| Crystal | Case | Functional | Remark | Result |
|---|---|---|---|---|
| atom of manganese replacing aluminum at the coincidence interface joining the (111) face of Al3Sc to the (0001) face of titanium | one solute atom per 0.87 nm², matched at 1:4 surface cells, rotated by 0°, Ti strained by -1.6% and -1.6% | RPBE | not checked against measurements; an idealized interface, with no sites tried inside the Ti | impurity segregation energy at the most favourable site with respect to a substitutional lattice site in bulk Al3Sc (negative = exothermic) 0.16 eV |
| substitutional S_Al at the coincidence boundary between Al3Sc (111) and N-terminated wz-AlN (000-1) | substituting on the most compressed Al site, one solute atom per 1.16 nm², matched at 4:13 surface cells, rotated by 13.9°, AlN strained by 3.2% and 3.2% | r2SCAN | not checked against measurements; an idealized interface, with no sites tried inside the AlN | E_seg relative to a substitutional site in bulk Al3Sc (negative if bound) -0.73 eV |